First-principles data

transition-state theory on rev-vdW-DF2//r²SCAN+rVV10 gives (1-ethyl-1,4-cyclohexadiene)(ethylbenzene)ruthenium adsorbed on a full inhibitor layer of (dimethylamino)trimethylsilane (bound by SiMe3(NMe2) + H* → SiC3H9* + C2H7N; 0.7 per nm²) on methylated a-SiO$_2$ representing SiOCH, with surface densities of 2.8 nm⁻² for Si-CH$_3$ and 1.4 nm⁻² for OH (surface cell area 1.45 nm²) (remark: not checked against measurements; crowded by its periodic images; one patch of a glass that a learned potential made; the slab may have a lower form; with estimated vibrations) an Arrhenius activation energy of molecular desorption at 250 °C of 0.65 eV, a log10 of the first-order rate constant for molecular desorption in s⁻¹ at 150 °C of 11.4 and a log10 of the first-order rate constant for molecular desorption in s⁻¹ at 250 °C of 12.9.

transition-state theory on r²SCAN+rVV10 gives tricarbonyl(trimethylenemethane)ruthenium adsorbed on a full inhibitor layer of bis(dimethylamino)dimethylsilane (bound by SiMe2(NMe2)2 → SiC6H17N2* + ½ H2; 1.9 per nm²), less one molecule per cell, on clean Ru(0001) surface (surface cell area 1.57 nm²) (remark: not checked against measurements; with estimated vibrations) an Arrhenius activation energy of molecular desorption at 250 °C of 3.40 eV, a lg(A/s⁻¹) for desorption of the undissociated molecule, T = 250 °C of 18.2, a log10 of the first-order rate constant for molecular desorption in s⁻¹ at 150 °C of -22.3, a log10 of the first-order rate constant for molecular desorption in s⁻¹ at 250 °C of -14.6 and a log10 of the first-order rate constant for molecular desorption in s⁻¹ at 350 °C of -9.3.

transition-state theory on rev-vdW-DF2//r²SCAN+rVV10 predicts that HfI4 adsorbed on a full inhibitor layer of 3-hexyne (bound by hexyne → C6H9* + ½ H2; 2.7 per nm²), less one molecule per cell, on clean Cu(111) surface (surface cell area 1.48 nm²) (remark: not checked against measurements; the inhibitors move aside, over an unknown barrier; with estimated vibrations) has an Arrhenius activation energy of molecular desorption at 250 °C of 2.12 eV, a log10 of the first-order rate constant for molecular desorption in s⁻¹ at 150 °C of -7.1, a log10 of the first-order rate constant for molecular desorption in s⁻¹ at 250 °C of -2.2 and a log10 of the first-order rate constant for molecular desorption in s⁻¹ at 350 °C of 1.0.

transition-state theory on HSE06-D3(BJ)//r²SCAN+rVV10 predicts that methoxo(methyl)bis(methylcyclopentadienyl)hafnium adsorbed on OH-terminated amorphous HfO$_2$ (6.7 OH nm⁻²) (surface cell area 1.19 nm²) (remark: not checked against measurements; one patch of a glass that a learned potential made) has an Arrhenius activation energy of molecular desorption at 250 °C of 1.76 eV, a log10 of the first-order rate constant for molecular desorption in s⁻¹ at 150 °C of -1.7, a log10 of the first-order rate constant for molecular desorption in s⁻¹ at 250 °C of 2.4, a log10 of the first-order rate constant for molecular desorption in s⁻¹ at 350 °C of 5.1 and a log10 of the first-order rate constant for molecular desorption in s⁻¹ at 450 °C of 7.0.

transition-state theory on optB88-vdW//r²SCAN+rVV10 gives MoOF4 adsorbed on OH-terminated amorphous Al$_2$O$_3$ (7.2 OH nm⁻²) (surface cell area 1.11 nm²) (remark: not checked against measurements; one patch of a glass that a learned potential made; the reference surface relaxed to a lower form; the slab has a lower form) an Arrhenius activation energy of molecular desorption at 250 °C of 1.83 eV, a log10 of the first-order rate constant for molecular desorption in s⁻¹ at 150 °C of -4.3, a log10 of the first-order rate constant for molecular desorption in s⁻¹ at 250 °C of -0.1, a log10 of the first-order rate constant for molecular desorption in s⁻¹ at 350 °C of 2.7 and a log10 of the first-order rate constant for molecular desorption in s⁻¹ at 450 °C of 4.7.

transition-state theory on rev-vdW-DF2//r²SCAN+rVV10 gives (cyclopentadienyl)trimethoxohafnium adsorbed on a full inhibitor layer of acetylacetone (enol) (bound by Hacac → C5H7O2* + ½ H2; 2.7 per nm²), less one molecule per cell, on clean W(110) surface (surface cell area 1.48 nm²) (remark: not checked against measurements; with estimated vibrations) an Arrhenius activation energy of molecular desorption at 250 °C of 2.02 eV, a log10 of the first-order rate constant for molecular desorption in s⁻¹ at 150 °C of 0.3, a log10 of the first-order rate constant for molecular desorption in s⁻¹ at 250 °C of 4.9 and a log10 of the first-order rate constant for molecular desorption in s⁻¹ at 350 °C of 8.0.

transition-state theory on HSE06-D3(BJ)//r²SCAN+rVV10 predicts that MoO2Cl2 adsorbed on a full inhibitor layer of dichlorodimethylsilane (bound by SiMe2Cl2 + H* → SiC2H6Cl* + HCl; 2.6 per nm²) on NH$_2$/NH-terminated amorphous Si$_3$N$_4$ (4.3 NH$_2$/nm², 4.3 NH/nm²) (surface cell area 1.16 nm²) (remark: not checked against measurements; one patch of a glass that a learned potential made; the slab has a lower form; with estimated vibrations) has an Arrhenius activation energy of molecular desorption at 400 °C of 0.96 eV, a log10 of the first-order rate constant for molecular desorption in s⁻¹ at 250 °C of 9.5, a log10 of the first-order rate constant for molecular desorption in s⁻¹ at 400 °C of 11.6 and a log10 of the first-order rate constant for molecular desorption in s⁻¹ at 550 °C of 12.9.

transition-state theory on rev-vdW-DF2//r²SCAN+rVV10 predicts that TiCl4 adsorbed on a full inhibitor layer of acetic acid (bound by AcOH → C2H3O2* + ½ H2; 5.6 per nm²) on clean (100)-oriented TiN surface (surface cell area 1.78 nm²) (remark: not checked against measurements; the adsorbed precursor is ionized, so this holds only at about one per cell; with estimated vibrations) has an Arrhenius activation energy of molecular desorption at 250 °C of 0.47 eV, a log10 of the first-order rate constant for molecular desorption in s⁻¹ at 150 °C of 10.6, a log10 of the first-order rate constant for molecular desorption in s⁻¹ at 250 °C of 11.7 and a log10 of the first-order rate constant for molecular desorption in s⁻¹ at 350 °C of 12.4.

transition-state theory on r²SCAN+rVV10 predicts that bis(ethylcyclopentadienyl)ruthenium adsorbed on a full inhibitor layer of ethanol (bound by EtOH → C2H5O* + ½ H2; 5.9 per nm²), less one molecule per cell, on bare Mo(110) (1.54 nm² cell) (remark: not checked against measurements; the reference layer relaxed to a lower form; with estimated vibrations) has an Arrhenius activation energy of molecular desorption at 250 °C of 0.62 eV, a lg(A/s⁻¹) for desorption of the undissociated molecule, T = 250 °C of 18.2, a log10 of the first-order rate constant for molecular desorption in s⁻¹ at 150 °C of 10.9 and a log10 of the first-order rate constant for molecular desorption in s⁻¹ at 250 °C of 12.3.